First-principles data

According to DFT-r2SCAN, Mn3Pd3SiGe2 (P-62m) has a net magnetization of 1.2 μB/atom.
At the DFT-PBE level, hcp cobalt metal shows a net magnetization of 1.6 μB/atom. Measurements on it find a saturation moment per atom of 1.72 μB (from saturation magnetisation).
According to DFT-PBEsol, the (0001) face of ilmenite-type cobalt titanium trioxide (9.2 Å film) has a net magnetization of 0.6 μB/atom.
According to DFT-PBE, a (110) slab of cobalt monosilicide (CoSi) (about 10 Å thick, with Ir for the outermost Co) has a net magnetization of 0.2 μB/atom.
At the DFT-PBE level, a (001) slab of HfNi4As2 (about 8 Å thick (on the ordered crystal's own axes), with Fe for the outermost Ni) shows a net magnetization of 0.8 μB/atom.
At the DFT-PBEsol level, the (110) face of Fe2PtNi (Pmmm) (4.2 Å film) shows a net magnetization of 1.7 μB/atom.
According to DFT-PBEsol, a (100) slab of Pd2Ni3 (about 7 Å thick ({211} on the underlying cubic axes)) has a net magnetization of 0.6 μB/atom.
At the DFT-PBE level, MnCoNi2 (Pmmm) (remark: doubtful) shows a net magnetization of 1.5 μB/atom.
At the DFT-PBE level, the (100) face of MgNiF4 (Cmmm) (6.6 Å film) shows a net magnetization of 0.3 μB/atom.
According to PW91, TiMn2Sn (Ama2) (remark: doubtful) has a net magnetization of 0.8 μB/atom.
According to DFT-r2SCAN, a sheet of W2MoReSeS7 has a net magnetization of 0.1 μB/atom.
According to rVV10, a two-dimensional (2D) nanosheet of MnFeCl4 (C2/m) (2 layers) has a net magnetization of 1.5 μB/atom.
At the DFT-PBEsol level, a (110) slab of TiFeSb (about 8 Å thick, with Mn for the outermost Ti) (remark: doubtful) shows a net magnetization of 0.5 μB/atom.
According to DFT-r2SCAN, the (110) face of MnNiAlSi (F-43m) (8.0 Å film) has a net magnetization of 0.7 μB/atom.
At the DFT-PBE level, the (110) face of L10-ordered MnGa (9.6 Å film) shows a net magnetization of 1.4 μB/atom.
According to SCAN, Sr2WCrO6 (P4/mmm) has a net magnetization of 0.3 μB/atom.